Calculated properties

- HCN* → CN* + H* on the Si-terminated (10-11) surface of hexagonal MoSi2: RPBE//rev-vdW-DF2 (remark: the surface itself rearranges; no saddle, as the path falls straight to the products) maximum energy along the proposed reaction path, relative to the adsorbed reactant 1.08 eV, apparent barrier along the proposed path, referenced to the gas-phase reactant -0.08 eV
- the reaction RhCl2* → RhCl* + Cl* on Rh(111) precovered with 9.9 O per nm², 1.01 nm² cell: optB88-vdW//rev-vdW-DF2 (remark: the same calculation in rev-vdW-DF2 missed its lab check on clean surfaces' barriers; the layer rearranges into a higher form than its reference, and a lower one may exist; the barrier may be too high, as the path starts above the reactants' lowest state; the search may have missed a lower arrangement of the layer; no saddle, and the path may rise further) maximum energy along the proposed reaction path, relative to the adsorbed reactant 0.55 eV, energy of the highest point on the proposed reaction path with respect to the isolated adsorbed products 0.06 eV
- AlH2(CH3)(a) → AlH2(a) + CH3(a), CoAl(110), Al/Co termination: r2SCAN+rVV10//rev-vdW-DF2 (remark: the same calculation in rev-vdW-DF2 missed its lab check; no saddle, as the path falls straight to the products; the slab's lower magnetic state isn't used) maximum energy along the proposed reaction path, relative to the adsorbed reactant 1.20 eV, apparent barrier along the proposed path, referenced to the gas-phase reactant -3.03 eV
- the reaction Ta(NH)Cl3* → Ta(NH)Cl2* + Cl* on N-terminated ε-TaN(10-11): optB88-vdW//rev-vdW-DF2 (remark: the same calculation in rev-vdW-DF2 missed its lab check; no saddle, as the path falls straight to the products; the top lies below the separated reactants or products) maximum energy along the proposed reaction path, relative to the adsorbed reactant -0.02 eV
- surface reaction Al(CH3)I_ads → Al(CH3)_ads + I_ads on single-crystal Mo(111): optB88-vdW//rev-vdW-DF2 (remark: the same calculation in rev-vdW-DF2 missed its lab check; no saddle, as the path falls straight to the products) maximum energy along the proposed reaction path, relative to the adsorbed reactant 0.03 eV
- surface reaction Al(N(CH3)2)Br(ads) → AlBr(ads) + N(CH3)2(ads) on Al3Sc(111) with Al/Sc termination: rev-vdW-DF2 (remark: this method missed its lab check; no saddle was found on the path) maximum energy along the proposed reaction path, relative to the adsorbed reactant 0.68 eV
- elementary step AlH(CH3)2F* + * → Al(CH3)2F* + H* on Al3Ta(110) with Al termination: optB88-vdW//rev-vdW-DF2 (remark: the same calculation in rev-vdW-DF2 missed its lab check; an earlier saddle may be higher; no saddle was found on the path; the top lies below the separated reactants or products) maximum energy along the proposed reaction path, relative to the adsorbed reactant 0.30 eV
- CH3N(CH2)CH2CH2N(CH3)CH3 ligand loss, Ni(CH3N(CH2)CH2CH2N(CH3)CH3)Cl2* → NiCl2* + CH3N(CH2)CH2CH2N(CH3)CH3*, on the Ni/Si-terminated (111) face of NiSi: rev-vdW-DF2 (remark: this method missed its lab check; the barrier may be far too high, as the path may not begin at the reactant's lowest pose; no saddle, as the path falls straight to the products) maximum energy along the proposed reaction path, relative to the adsorbed reactant 0.28 eV